diamond cubic Si (Fd-3m, #227), Sb_{Si}-Se_{Si} complex, charge-state-specific ground-state geometry by DD-r2SCAN (remark: the pair may not be bound) => relaxation volume (charge +2, Fermi level at the valence band top) 18.3 Å³, relaxation volume (charge +2, Fermi level at the conduction band bottom) 12.9 Å³, slope of the formation energy with tensile biaxial strain in the (001) plane (charge +2, Fermi level at the valence band top) -143 meV/%, slope of the formation energy with tensile strain under uniaxial stress along [110] (charge +2, Fermi level at the valence band top, minimum over orientations) -93 meV/%, slope of the formation energy with tensile strain under uniaxial stress along [110] (charge +2, Fermi level at the valence band top, maximum over orientations) -41 meV/%